According to DFT (LDA), rhombohedral BeMg3Hg3S7 (R3m, #160) has a volume of 22.0 Å³/atom.
At the PBE+U level, orthorhombic ordered Rb0.5K0.5FeF4 (Pmmn, #59) shows a formation energy of -2.85 eV/atom.
At the DFT (PBEsol) level, K3LiO2 (Pn-3m) (at 8 GPa) shows a theoretical band gap of 2.06 eV.
According to MACE-MPA-0 (machine-learned potential), rhombohedral CdInAlO4 (R3m, #160) (-1.5% uniaxial strain along [0001]) has an energy relative to the unstrained cell of 1.762 meV/atom and a uniaxial stress, positive in tension of -2.945 GPa.